Within r²SCAN on HSE06 geometries, Li on Ga's site next to interstitial H in wurtzite GaN in P63mc (charge +1, spin 1, about Cs symmetry, nucleus: Ga with 4 N at 1.93 to 1.95 Å, 1.95 Å from the atom with the most spin, mean of 2 alike, the lower in isotropic coupling's size of 2 such) (remark: the isotropic part lacks core polarization; in a test radical the isotropic part was over 25% off the all-electron value) is found to have an isotropic hf interaction constant a of ⁶⁹Ga of -49.7 MHz and an axial hyperfine coupling constant b of ⁶⁹Ga (with A∥ = a + 2b) of 0.96 MHz.
A F atom occupying an O lattice site adjacent to a Li atom occupying a Ga lattice site in β-Ga₂O₃ (charge +2, spin 3/2, on the Ga site with 4 O at a mean 1.84 Å and the O site with 4 Ga at a mean 2.01 Å, about Cs symmetry, nucleus: Ga with 6 O at 1.93 to 2.06 Å, 2.02 Å from the atom with the most spin, mean of 2 alike) was studied in PBEsol on HSE06 geometries (remark: the ground state is unsure; the isotropic part lacks core polarization), where its isotropic hf interaction constant a of ⁶⁹Ga equals -24.3 MHz and its axial hyperfine coupling constant b of ⁶⁹Ga (with A∥ = a + 2b) equals -0.23 MHz.